DFT results

PET-OMat-S (machine-learned potential) gives Nb$_{2}$CoGaS$_{2}$ (Pm, No. 6) an atomic volume of 16 Å³ per atom. DFT-r2SCAN predicts that Al4P3As (R3m) (+1.5% shear strain between [0001] and [11-20]) (remark: doubtful) has an average electron effective mass of 0.33 m0. non-SCC DFTB (tight binding) gives coesite (SiO2) (C2/c) (-1.5% biaxial strain in the (001) plane) a lowest zone-center optical phonon frequency (negative if imaginary) of 77.30 1/cm. DFT-PBE predicts that ordered ScIn$_{0.5}$Ga$_{0.5}$Se$_{3}$ (R3, No. 146) (+2% biaxial strain in the (0001) plane) (remark: doubtful: the gap is so narrow that the bands may be inverted) has an average electron effective mass of 0.43 m0. DFT-PBEsol gives ordered PbZr$_{0.5}$Ti$_{0.5}$O$_{3}$ (P4mm, No. 99) (-2.4% biaxial strain in the (110) plane) a theoretical minimum direct energy gap of 2.666 eV. DFT (LDA) predicts that HgMnSeTe (P3m1, No. 156) has a maximum atom-resolved spin moment of 4.583 Bohr magnetons. PBEsol+D3 predicts that ordered Cd$_{0.5}$Hg$_{0.5}$S$_{0.5}$Se$_{0.5}$ (P3m1, No. 156) (-1.6% uniaxial strain along [0001]) (remark: without LO-TO splitting) has a highest Γ-point phonon frequency of 283 1/cm. rSCAN gives Ag$_{2}$CuAl (P4/mmm, No. 123) (at 8 GPa) a DOS within ~0.2 eV of E$_{F}$ of 0.262 states/eV per atom and an average Fermi velocity of 11.73 10⁵ m/s.